Computed values

With SevenNet-0+D3(BJ) (machine-learned potential), we obtain for GaBaLiF₆ [P3̄1c, no. 163] (uniaxial strain ∥ [0001]: +1%, transverse dimensions constant) a strain energy of 0.371 meV/atom and an applied uniaxial stress (σ > 0 for tension) of 0.790 GPa.

Calculations on a 2D form of BiSn₃Sb₅Te₁₂ with PBEsol yield an IP of 4.89 eV.

Calculations on ordered Mg₀.₅Zn₀.₅Se [Cm, no. 8] (uniaxial strain ∥ [001]: +2.4%, transverse dimensions constant) with LDA yield an effective mass of electrons of 0.13 m0.

With PBE, we obtain for Bi4O4SeTe [C2/m] a shortest center-to-vertex distance in the O coordination polyhedron of 2.338 Å and a largest O–ligand distance in the first coordination shell of 2.382 Å.

With PBE, we obtain for Zr₂HfO₆ [P3̄m1, no. 164] a unit-cell edge length a of 3.606 Å, a c lattice constant of 8.834 Å, a ρ of 7.627 g/cm³ and a mean NN distance of 2.206 Å.

Calculations on Al₂Sc₂InYN₆ [C2, no. 5] with PBE yield a shortest center-to-vertex distance in the In coordination polyhedron of 2.263 Å and a largest In–ligand distance in the first coordination shell of 2.388 Å.

Calculations on ordered Ge₀.₂₅Si₀.₇₅O₂ [C2, no. 5] (same cell size and shape as SnSi₃O₈) with LDA yield a computed Eg of 4.84 eV.

With PBE, we obtain for Ta3W2C5 [I4/mmm] a cell volume per atom of 10.9 Å^3/atom.

With PBEsol, we obtain for PtCoFe₆ [P4/mmm, no. 123] a unit-cell edge length a of 4.042 Å, a c lattice constant of 5.765 Å, a ρ of 10.38 g/cm³, a mean NN distance of 2.461 Å, a shortest center-to-vertex distance in the Co coordination polyhedron of 2.438 Å and a largest Co–ligand distance in the first coordination shell of 2.438 Å.

Calculations on NbTi₃O₈ [Immm, no. 71] with PBEsol yield a cell volume per atom of 10.7 Å^3/atom.

With PET-MAD-S 1.6 (machine-learned potential), we obtain for AgInSTe [I212121] (-2.25% uniaxial strain along [010]) a strain energy of 1.101 meV/atom and an applied uniaxial stress (σ > 0 for tension) of -0.510 GPa.

With r²SCAN+D3(BJ), we obtain for 1T-TiTe₂ (-2.4% isotropic strain within the (0001) plane) a lowest zone-centre optic mode frequency (negative when imaginary) of 103.2 1/cm.

Calculations on zinc-blende SiC (uniaxial strain ∥ [001]: +2.4%, transverse dimensions constant) with GLLB-SC yield an effective mass of electrons of 0.31 m0. As measured, unstrained SiC (3C, F-43m) has an electron mass of 0.32 m_e (conductivity).

With PBE, we obtain for SnGeSe2 [R-3m] (+2.4% biaxial strain in the (0001) plane) a cell volume per atom of 25.8 Å^3/atom.

Calculations on ordered Sc₀.₇₅In₀.₂₅N [I4/mmm, no. 139] with SCAN yield a direction-averaged hole mass mh (harmonic mean) of 0.497 m0.

Calculations on GeSiO4 [Cmmm] (at 6 GPa) with PW91 yield a direction-averaged hole mass mh (harmonic mean) of 1.296 m0.